First-principles data

[rev-vdW-DF2] reaction Ru(Me-amd)* + H* → Ru* + HMe-amd* on Ru(10-11), HMe-amd: N,N'-dimethylacetamidine, Me-amd: N,N'-dimethylacetamidinate (remark: the saddle is only one stage's, and another may be higher; DFT didn't follow the whole path): breaking Ru-N bond distance at the TS = 2.08 angstrom, forming N-H bond distance at the TS = 1.36 angstrom, ν‡ (magnitude of the imaginary frequency, fixed slab) = 1215 1/cm, net Bader charge of the adsorbate at the transition state = -0.38 e, ΔE_ZPE‡ for the forward reaction = -0.02 eV
[rev-vdW-DF2] the reaction Ru(Me-amd)2* + H* → Ru(Me-amd)* + HMe-amd* on Ru/Si-terminated CsCl-type RuSi(110), HMe-amd: N,N'-dimethylacetamidine, Me-amd: N,N'-dimethylacetamidinate (remark: the barrier may be far too high, as the path may not begin at the reactant's lowest pose; DFT didn't follow the whole path): breaking Ru-N bond distance at the TS = 2.19 angstrom, forming N-H bond distance at the TS = 2.50 angstrom, ν‡ (magnitude of the imaginary frequency, fixed slab) = 278 1/cm, net Bader charge of the adsorbate at the transition state = -1.35 e, ΔE_ZPE‡ for the forward reaction = -0.01 eV
[rev-vdW-DF2] reaction Ru(Me-amd)2(CO)2* → Ru(Me-amd)(CO)2* + Me-amd* on Al-terminated RuAl(100), Me-amd: N,N'-dimethylacetamidinate (remark: the saddle is mainly another motion than the bond's breaking): breaking Ru-N bond distance at the TS = 2.28 angstrom, ν‡ (magnitude of the imaginary frequency, fixed slab) = 56 1/cm, net Bader charge of the adsorbate at the transition state = -1.99 e, ΔE_ZPE‡ for the forward reaction = -0.01 eV